DFT results

[HSE06] CaPbSn2Te3S in C2/m (remark: doubtful: it includes the strain energy of another functional's geometry): ΔE_mix vs. Imma CaPbSn2Te4 and Imma CaPbSn2S4 = 61.16 meV per atom
[GGA-PBEsol] CuInGa4Se8 in P-42m, neutral Ga interstitial, 28-atom cell, from the pure elements: formation enthalpy = 1.9 eV
[r²SCAN] BaNi2As2O8 in No. 148, substitutional Al impurity at the Ni site, on 1 of 8 sublattice sites: theoretical widest DOS gap near the Fermi level EF = 2.532 eV, theoretical occupied-unoccupied gap = 0.000 eV
[GGA-PBEsol] MoIr2Co in No. 139, (100)-oriented surface, 7.6 Å slab: work function φ = 5.0 eV